First-principles data

Task: estimate the r2SCAN-L result for delafossite PdCoO2 (R-3m).
Answer: electronic density of states near the Fermi level (within about 0.2 eV) 0.148 states/eV per atom

Q: What does GGA-PBEsol give for CuCo7 (#187)?
A: The electronic density of states near the Fermi level (within about 0.2 eV) is 0.731 states/eV per atom, the DOS spin polarization near EF is -54.81 % and the maximum local spin moment is 1.647 μB.

Task: estimate the HSE result for Co4Cu3 (#139) (-2% uniaxial strain parallel to [100]) (remark: doubtful: the cells may be in different spin or electronic states, so their differences needn't come from the stated change).
Answer: electronic density of states near the Fermi level (within about 0.2 eV) 0.257 states/eV per atom, DOS spin polarization near EF -27.80 % and maximum local spin moment 2.053 μB

Task: estimate the GGA-PBEsol result for RhAlCu2 (Pmm2) (-1% biaxial strain in the (001) plane).
Answer: electronic density of states near the Fermi level (within about 0.2 eV) 0.406 states/eV per atom, energy relative to the unstrained structure 2.421 meV atom⁻¹ and average in-plane stress (tensile positive) -3.036 GPa

Q: What does DFT-LDA give for NiPtBi3 (P21/m) (-1.5% uniaxial strain along [001])?
A: The electronic density of states near the Fermi level (within about 0.2 eV) is 0.536 states/eV per atom.

Q: What does WC give for Zr2CoRh (#65)?
A: The electronic density of states near the Fermi level (within about 0.2 eV) is 0.906 states/eV per atom.

Q: What does HSE give for Ti6ZnGa (#200) (+4.5% biaxial strain parallel to (001))?
A: The electronic density of states near the Fermi level (within about 0.2 eV) is 0.625 states/eV per atom.

Task: estimate the WC result for Pt2Cu2Mn (#166) (in the Pt2Cu2Al lattice).
Answer: electronic density of states near the Fermi level (within about 0.2 eV) 0.704 states/eV per atom, DOS spin polarization near EF -32.33 % and maximum local spin moment 3.527 μB

Task: estimate the DFT-LDA result for Ca2In (#63) (remark: doubtful).
Answer: electronic density of states near the Fermi level (within about 0.2 eV) 0.776 states/eV per atom

Task: estimate the r²SCAN result for LaRu2SiP (I4mm) (on the lattice of SrRu2SiP).
Answer: electronic density of states near the Fermi level (within about 0.2 eV) 0.438 states/eV per atom

Task: estimate the vdW-DF result for ordered Hf0.2Zr0.8Zn (#123) (+1.6% uniaxial strain parallel to [100]).
Answer: electronic density of states near the Fermi level (within about 0.2 eV) 0.305 states/eV per atom

Task: estimate the r²SCAN result for BaNiPb2 (#63) (-1% uniaxial strain parallel to [100]).
Answer: electronic density of states near the Fermi level (within about 0.2 eV) 0.649 states/eV per atom, energy relative to the unstrained structure 0.508 meV atom⁻¹ and uniaxial stress (tension positive) -0.554 GPa

Task: estimate the BLYP result for Fe5Hg (#65).
Answer: electronic density of states near the Fermi level (within about 0.2 eV) 0.787 states/eV per atom, DOS spin polarization near EF -32.17 % and maximum local spin moment 2.473 μB

Task: estimate the HSE result for NiZn2In (P63/mmc).
Answer: electronic density of states near the Fermi level (within about 0.2 eV) 0.216 states/eV per atom

Q: What does r²SCAN give for V2MnSn5Si (#5) (+2.4% biaxial strain parallel to (001))?
A: The electronic density of states near the Fermi level (within about 0.2 eV) is 0.617 states/eV per atom, the DOS spin polarization near EF is 6.79 %, the maximum local spin moment is 3.645 μB, the energy relative to the unstrained structure is 1.933 meV atom⁻¹ and the average in-plane stress (tensile positive) is 0.647 GPa.

Q: What does DFT-LDA give for W4AuGeC2 (P-6m2) (on the lattice of Cr4AuGeC2)?
A: The electronic density of states near the Fermi level (within about 0.2 eV) is 0.556 states/eV per atom.

Task: estimate the GGA-PBEsol result for SrGa4Ge3 (#123).
Answer: electronic density of states near the Fermi level (within about 0.2 eV) 0.410 states/eV per atom

Q: What does GGA-PBEsol give for BaCu2P2 (#139)?
A: The electronic density of states near the Fermi level (within about 0.2 eV) is 0.480 states/eV per atom.

Task: estimate the MS-B86bl result for WNi7 (#187).
Answer: electronic density of states near the Fermi level (within about 0.2 eV) 0.972 states/eV per atom

Task: estimate the r2SCAN+SOC result for ZnAl5 (Cmmm).
Answer: electronic density of states near the Fermi level (within about 0.2 eV) 0.308 states/eV per atom

Q: What does HSE give for CoCu7 (#225) (remark: not the ground state)?
A: The electronic density of states near the Fermi level (within about 0.2 eV) is 0.244 states/eV per atom, the DOS spin polarization near EF is 1.39 % and the maximum local spin moment is 2.050 μB.

Q: What does HSE03 give for Sr2TaO4 (#139)?
A: The electronic density of states near the Fermi level (within about 0.2 eV) is 0.298 states/eV per atom.

Task: estimate the HSE result for La2Ti2HfZrPt4 (#21).
Answer: electronic density of states near the Fermi level (within about 0.2 eV) 0.636 states/eV per atom, shear modulus (VRH average) 40.17 GPa, isotropic Young's modulus in the Voigt–Reuss–Hill (VRH) scheme 108.8 GPa, VRH Poisson's ratio 0.354, longitudinal wave speed cL in a polycrystal 4.070 km/s and isotropic aggregate VS 1.932 km/s

Task: estimate the r²SCAN result for ReMoP2 (#194).
Answer: electronic density of states near the Fermi level (within about 0.2 eV) 0.361 states/eV per atom, shear modulus (VRH average) 135.8 GPa, isotropic Young's modulus in the Voigt–Reuss–Hill (VRH) scheme 344.2 GPa, C11 350.1 GPa, C12 157.2 GPa and C13 183.1 GPa

Q: What does AM05 give for Ru3Ni2Al5 (#10) (+1.5% (001) biaxial strain, out-of-plane dimension fixed)?
A: The electronic density of states near the Fermi level (within about 0.2 eV) is 0.254 states/eV per atom.

Task: estimate the BEEF-vdW result for Hf4CrN5 (R-3m).
Answer: electronic density of states near the Fermi level (within about 0.2 eV) 0.304 states/eV per atom, DOS spin polarization near EF -22.41 % and maximum local spin moment 2.056 μB

Task: estimate the BEEF-vdW result for Ir4Au5Ni (P4/mmm).
Answer: electronic density of states near the Fermi level (within about 0.2 eV) 1.405 states/eV per atom, DOS spin polarization near EF -17.19 % and maximum local spin moment 0.535 μB

Q: What does HSE give for TaNb6 (#139) (remark: doubtful: the k-mesh, or the interpolation on it, may be too coarse)?
A: The electronic density of states near the Fermi level (within about 0.2 eV) is 1.142 states/eV per atom.

Task: estimate the mBEEF result for Ti4AlCN2 (P-6m2).
Answer: electronic density of states near the Fermi level (within about 0.2 eV) 0.392 states/eV per atom

Q: What does GGA-PBEsol give for FePt (Amm2)?
A: The electronic density of states near the Fermi level (within about 0.2 eV) is 0.916 states/eV per atom, the DOS spin polarization near EF is -55.87 % and the maximum local spin moment is 2.859 μB.
In the lab, FePt (chemically ordered) shows an ordered moment of 2.8 μB (for Fe, neutron diffraction).

Q: What does PBEsol+SOC give for RuNi2Pt2Pd (#123)?
A: The electronic density of states near the Fermi level (within about 0.2 eV) is 1.502 states/eV per atom, the maximum local spin moment is 0.514 μB and the largest magnitude of the atomic orbital moment μL is 0.060 μB.

Q: What does MS2 give for VNb2Si2C5 (#156)?
A: The electronic density of states near the Fermi level (within about 0.2 eV) is 0.511 states/eV per atom.